We ran ωB97X-D3(BJ) on gaseous Cu(allyl) (name: (allyl)copper) and found that its vibrational zero-point energy is 1.891 eV.

We ran optB86b-vdW on r²SCAN geometries on vacancy-assisted Ag migration in cubic TaC in Fm3̄m, #225 (on C's site, paired with a vacancy of C) (remark: not checked against measurements; activation energies built on it missed their lab check) and found that its 3D migration barrier is 3.29 eV and its energy of the highest solute–vacancy exchange transition state above the lowest-energy solute–vacancy pair is 3.14 eV.

We ran scalar-relativistic CCSD(T) on the isolated neutral K–Pd diatomic system (lowest electronic state found, relative to the separate atoms) (remark: not checked against measurements) and found that its E_int at R = 0.3 Å is 6128.0 eV, its E_int at R = 0.35 Å is 4174.0 eV, its E_int at R = 0.4 Å is 2908.9 eV, its E_int at R = 0.45 Å is 2097.2 eV, its E_int at R = 0.5 Å is 1551.3 eV and its E_int at R = 0.6 Å is 901.0 eV.

We ran HSE06 ΔSCF on r²SCAN geometries on an O atom (neighbours Ga at 1.81 Å (which has 4 O), Ga at 1.94 Å (5 O), In at 2.07 Å (5 O)) in amorphous InGaZnO₄ (defect-free, quenched sample 6) (remark: not checked against measurements; a learned potential made the glass) and found that its ΔEB(O 1s) with respect to the pristine-film O average is 0.34 eV.

When the reaction HCl(g) → HCl(surface, split or whole) on HCl/a-HfO₂ at 3.3 HCl adsorbed per nm², with 6.7 OH per nm² before adsorption (1.20 nm² cell) is calculated with RPBE//r²SCAN+rVV10 (remark: not checked against measurements; a rebuilt layer, which a real surface needn't reach; one patch of a glass that a learned potential made), the mean energy change of the reaction on going from zero to this coverage is -0.69 eV and the mean energy of reaction for raising the coverage from 1.7 per nm² to this value is -0.61 eV.

We ran ωB97X-D3(BJ) on gaseous Sr(allyl)⁻ (singlet, anion of: (allyl)strontium) and found that its shortest central atom–ligand distance d(Sr–C) is 2.785 Å and its maximum centre-to-ligand Sr–C distance is 2.796 Å.

When an Ag interstitial defect in ZnO is calculated with DD-RSH-CAM + a hydrogenic model with r²SCAN's band mass (remark: a lower state may be missing; less sure for a partly filled d or f shell; the host's gap may be too wide; this method missed its lab check), the E(0/+) - E_VBM is 3.91 eV and the E_CBM - E(0/+) is 0.03 eV.

When SiF2I2 adsorbed on Si-terminated hexagonal MoSi2(10-11) is calculated with optB88-vdW//rev-vdW-DF2 (remark: the same calculation in rev-vdW-DF2 missed its lab check), the adsorption energy, with more negative values meaning stronger binding is -0.66 eV and the energy of formation from HF(g), SiH₄(g), HI(g) and H₂(g) is -4.56 eV.

When an As-on-B antisite defect in cubic BAs (in its lowest form at each charge) is calculated with HSE06 hybrid DFT (remark: not checked against measurements), the (+2/+1) charge transition level above the VBM at -1.5% hydrostatic volume change is 0.820 eV, the (+2/+1) charge transition level above the VBM at +1.5% hydrostatic volume change is 0.805 eV, the ε(+2/+1) − E_VBM at -2% biaxial (001) strain is 0.698 eV, the ε(+2/+1) − E_VBM at +2% biaxial (001) strain is 0.585 eV, the thermodynamic transition level ε(+2/+1) relative to the valence band maximum, uniaxial stress along [110] giving -1% strain is 0.737 eV and the thermodynamic transition level ε(+2/+1) relative to the valence band maximum, uniaxial stress along [110] giving +1% strain is 0.748 eV.

We ran r²SCAN+rVV10 on the reaction PhPO3H2 → C6H6O3P* + H* (by O-H scission, opening one of the surface's Si-O bonds; PhPO3H2 = phenylphosphonic acid) on methyl-terminated amorphous SiO₂ with residual OH (2.8 Si-CH₃ and 1.4 OH per nm²), a model of SiOCH (1.45 nm² cell) (remark: one patch of a glass that a learned potential made; the slab may have a lower form) and found that its dTS(H–O) of the bond formed in the reaction is 1.00 Å, its dTS(O–Si) of the bond formed in the reaction is 1.75 Å, its dTS(O–H) of the bond cleaved in the reaction is 1.68 Å, its dTS(O–Si) of the bond cleaved in the reaction is 2.20 Å and its lower limit on the imaginary-mode wavenumber at the TS is 106 cm^-1.

We ran r²SCAN + Landauer transport on the Mo/O/Mo sandwich with bcc (110) leads and an O coverage of 55.2 atoms/nm² (listed from the bottom up, close-packed rows parallel) (remark: this method missed its lab check on sharp joins of pure metals; an idealized interface; a lower structure may exist) and found that its RA product is 16.9 fΩ m², its average electron reflection coefficient is 95.1 % and its specific Landauer conductance (per unit area) is 0.05640 ×10¹⁵ S/m².

When the band of the Hf-Cl stretch of Cl bonded to Hf (one mode per cell) at the reacting site after the step N-H* + HfCl4 → N-HfCl3* + HCl on AlN(101̄0) with 1 ML NH₂ atop surface Al and 1 ML H atop surface N (one per site) (0.9 nm² cell) is calculated with r²SCAN+rVV10 (remark: the product may have lower forms), the avg. bond length (stretching bonds) is 2.355 Å.

We ran r²SCAN-D4//rev-vdW-DF2 on solid Rh2(C11H19N2)4 (C11H19N2 has SMILES CC(C)(C)c1cc(C(C)(C)C)[n-]n1) (molecular crystal, space group C2/c, 2 formula units per primitive cell) (remark: the same calculation in rev-vdW-DF2 missed its lab check on differences between like compounds; melting and decomposition are ignored; this method overstates metal-organics' vapor pressures, on average over tenfold) and found that its log10 of the vapor pressure in Pa at 25 °C is -8.4, its log10 of the vapor pressure in Pa at 250 °C is 3.1, its log10 of the vapor pressure in Pa at 300 °C is 4.4, its log10 of the vapor pressure in Pa at 350 °C is 5.5 and its solid–vapour equilibrium temperature at 1 Torr is 492 K.

We ran r²SCAN+rVV10 on the band of the skeletal bend at CH bonded to two C (mixed with the skeletal bend at CH bonded to two C and Cu; skeletal bend at C bonded to two C and N; the 5th highest in wavenumber of 5 such; one mode per cell) at the reacting site after the step aniline → NHPh* + H* (aniline dissociates at a bond to H) on Cu(111) (clean) (0.9 nm² cell) (remark: the product may have lower forms) and found that its participation of the named motion in the band is 41 %.

We ran PBEsol ΔSCF on r²SCAN+rVV10 geometries on a surface Ni atom (bonded to 4 Si, and to N of the adsorbate; 0.1 Å above the adsorbate-free surface's top heavy atom) beside intact adsorbed N2O on clean (010) face of orthorhombic NiSi (Pnma, shortest axis b) (coverage 0.89 per nm²) (remark: its lab check passed, but had no case like this; the thin slab distorts; the surface is metastable, as it has a lower form; its calibration, in a metal, may not carry over; at best metastable, as a reacted form is lower; a bond of the surface opens) and found that its Ni 2p3/2 core-level binding energy relative to EF (calibrated against one experimental peak) is 852.93 eV.

When the reaction of Al(N(CH₃)₂)2* with TaI₅* to form Al(N(CH₃)₂)2I* and TaI₄* on Al-terminated Al₃Ta(110) is calculated with harmonic transition-state theory on optB88-vdW//rev-vdW-DF2 (remark: the same calculation in rev-vdW-DF2 missed its lab check on barriers), the log10 of the forward rate constant in s⁻¹ at 200 °C, per site at unit coverages is 13.0, the log10 of the forward rate constant in s⁻¹ at 300 °C, per site at unit coverages is 13.0, the log10 of the forward rate constant in s⁻¹ at 400 °C, per site at unit coverages is 12.9 and the log10(k_rev/s⁻¹) at 300 °C, per site at unit coverages is -2.2.

When *CH₂C(O)CHC(CH)O → *CH₂C(O)CHC(C)O + *H over Ru(101̄1) is calculated with harmonic transition-state theory on optB88-vdW//rev-vdW-DF2 (remark: the same calculation in rev-vdW-DF2 missed its lab check on barriers), the log₁₀ of the forward rate constant kf (s⁻¹) at 200 °C is 9.1, the log₁₀ of the forward rate constant kf (s⁻¹) at 300 °C is 9.9, the log₁₀ of the forward rate constant kf (s⁻¹) at 400 °C is 10.5 and the log10(k_rev/s⁻¹) at 300 °C, per site at unit coverages is 6.3.

We ran r²SCAN+rVV10 on the band of the bend of SiH bonded to three C (10 modes per cell) at the reacting site before the step Si-H* + HfCl4 → Si-HfCl3* + HCl on 4H-SiC(0001), with one H on each top Si atom (1.0 nm² cell) (remark: not checked against measurements) and found that its per-cell infrared absorption intensity for light polarized normal to the surface is 0.0 km/mol.

When the etch step *Ga + *OH + HF(g) + HF(g) → *Ga-F + HF(g) + H2O(g) (HF turning OH into H2O, with a second HF as the proton's relay) on GaAs(110), with one OH on each top Ga and one H on each top As (1.35 nm² cell) is calculated with rev-vdW-DF2//r²SCAN+rVV10 (remark: not checked against measurements; the surface is metastable, as it has a lower form), the E(TS) − E(adsorbed state) is 0.15 eV, the TS energy relative to separated reactants is -1.25 eV, the reverse activation energy from the adsorbed products is 0.19 eV and the overall barrier including desorption (largest rise from any state to a later one) is 1.06 eV.

We ran DFT-LDA on lutetium-doped wurtzite Al₀.₈₃Sc₀.₁₇N (16.7% of cation sites) (stress-free, one quasi-random Al32Sc8Lu8N48 cell) (remark: the same calculation in r2SCAN+rVV10 missed its lab check) and found that its kt^2 is 21.0 %.

We ran r²SCAN+rVV10 on the ligand transfer O* + BBr3 → O-BBr2* + Br*, which hands Br to a top Al atom (originally bonded to 3 O) on clean (0001)-oriented α-Al₂O₃ slab (1.37 nm² cell) and found that its equilibrium length of the newly formed Br-Al bond in the optimized product structure is 2.29 Å and its equilibrium length of the newly formed B-O bond in the optimized product structure is 1.38 Å.

We ran r²SCAN-D4//ωB97X-D3(BJ) on the gas-phase dissociative ionization e⁻ + BMe2(NH3) → BMe(NH3)⁺ + CH3 + 2 e⁻ (remark: not checked against measurements) and found that its thermodynamic threshold energy at 0 K is 9.32 eV.

We ran scalar-relativistic LDA on the isolated neutral Cl–As diatomic system (lowest electronic state found, relative to the separate atoms) (remark: not checked against measurements) and found that its E_int at R = 0.2 Å is 10461.1 eV, its E_int at R = 0.25 Å is 6427.4 eV, its E_int at R = 0.3 Å is 4152.7 eV, its E_int at R = 0.35 Å is 2823.6 eV, its E_int at R = 0.4 Å is 2011.5 eV and its E_int at R = 0.45 Å is 1482.7 eV.

When the dissociation of an isolated SiFBrI₂ molecule into SiBrI₂ and F⁻ upon capture of a free electron is calculated with CCSD(T)//ωB97X-D3(BJ) (remark: not checked against measurements), the thermodynamic threshold energy at 0 K is 2.92 eV.